Computed values

HSE06-D3(BJ)//r2SCAN+rVV10 gives the reaction SiH2Br2(g) → SiH2Br* + Br* (dissociative adsorption) at two neighbouring rebonded atoms at a step's foot (bare Si and bare Si) on H-covered Si(001)-(2×1) with rebonded SB step edges, apart from the reacting sites (4.73 nm² surface cell) (remark: r2SCAN+rVV10 missed its lab check on barriers; a lower path may exist) an activation barrier from the adsorbed state of -0.01 eV, an apparent barrier referenced to separated reactants of -0.64 eV, an E_a,rev of 2.32 eV and an effective energy barrier (largest climb from any state to any later state on the path) of 0.00 eV.